Simulation summary

formula & space group & method & r2SCAN gap with the coupling [eV] & measured \\
\hline
C16H13NO3S2 & P21 & r²SCAN with spin–orbit coupling & 2.70 & - \\
cubic SiO2 (silicon(IV) oxide) & I-43m & r²SCAN with spin–orbit coupling & 6.52 & SiO2 (phase not stated): band gap 9.0 eV (indirect) \\